binary-encounter-Bethe (BEB) theory on G0W0 levels//ωB97X-D3(BJ) run on gaseous CrOCl, name: chlorooxochromium (remark: not checked against measurements) finished: total electron ionization cross section at 10 eV = 0.0178 Å², total electron ionization cross section at 12 eV = 0.143 Å², total electron ionization cross section at 15 eV = 1.15 Å², total electron ionization cross section at 20 eV = 2.99 Å², total electron ionization cross section at 30 eV = 5.44 Å², total electron ionization cross section at 50 eV = 7.61 Å²
r2SCAN+rVV10 run on nonpolar orthorhombic HfO2 (space group Pbcn) with Sr substituting 3.12% of the cations, 1.56% of the O sites vacant for charge compensation and a further 3.12% of the O sites vacant without compensation, fully relaxed Hf31SrO61 supercell, one special quasi-random structure (remark: an electronic state is unsure) finished: average effective coordination number of Sr = 5.9, mean interatomic distance from Sr to its bonded neighbors = 2.459 angstrom, average effective coordination number of Hf = 5.6, mean interatomic distance from Hf to its bonded neighbors = 2.077 angstrom, average effective coordination number of O = 2.9, mean interatomic distance from O to its bonded neighbors = 2.079 angstrom